When a sheet of Zr2TaSe6 (R-3) (1 layer) is calculated with r2SCAN+D3(BJ), the ΔH$_f$ is -1.23 eV per atom.
When the (100) surface of MgC2 (P42/mnm) (15.7 Å film) is calculated with vdW-DF3-opt1, the IP is 6.39 eV.
We ran DFT-PBEsol on Ti2Sn (I4/mmm) and found that its density of states N(E) averaged over approximately E$_F$ ± 0.4 eV is 1.000 states/eV per atom.
We ran MVS on MgCa$_3$Ba$_4$ (P4/mmm, No. 123) and found that its density of states N(E) averaged over approximately E$_F$ ± 0.4 eV is 1.290 states/eV per atom.
We ran DFT-PBEsol on Ge substituting for Bi (next to 8 Bi and 4 Sr) in SrCaBi6 (P4/mmm) (1 in 24) (remark: doubtful) and found that its ΔE$_{sub}$ is 0.50 eV.
When MoNbN$_2$ (P$\bar{3}$1m, No. 162) is calculated with DFT-HSE06, the density of states N(E) averaged over approximately E$_F$ ± 0.4 eV is 0.359 states/eV per atom.
We ran PBEsol+D3(BJ) on a neutral Al vacancy (4-fold site) in theta-Al2O3 (C2/m) (30-atom cell) and found that its M$_{tot}$ per cell is 3 Bohr magnetons and its maximum site-projected spin moment is 0.742 Bohr magnetons.
We ran r2SCAN+rVV10 on a (110)-oriented surface of M-TaYO$_4$ (film thickness 4.7 Å) and found that its surface energy σ is 1.40 J/m^2.
When the neutral magnesium vacancy (next to 12 Mg) in BiMnMg$_{14}$ (P$\bar{6}$m2, No. 187) (32-site supercell) is calculated with DFT-PBEsol, the density of states N(E) averaged over approximately E$_F$ ± 0.4 eV is 0.493 states/eV per atom, the spin polarisation of the electronic states near the Fermi level is -17.51 %, the M$_{tot}$ per cell is 6.774 Bohr magnetons and the maximum site-projected spin moment is 3.809 Bohr magnetons.
When a tantalum atom occupying a niobium lattice site (site 2 of 2) in TiNb$_2$SiC$_4$ (P3m1, No. 156) (substitution level 1/8) is calculated with r2SCAN-L (remark: doubtful: it includes the strain energy of another functional's geometry), the ΔE$_{sub}$ is -0.16 eV.
We ran DFT-PBEsol on a (100)-oriented surface of ZnCd$_2$S$_2$Te (Imm2, No. 44) (film thickness 8.3 Å) and found that its surface energy σ is 0.31 J/m^2.
When a two-dimensional (2D) nanosheet of Sn$_2$TiS$_6$ (P$\bar{3}$1m, No. 162) (1-layer slab) is calculated with HSE06+D3, the IP is 7.39 eV.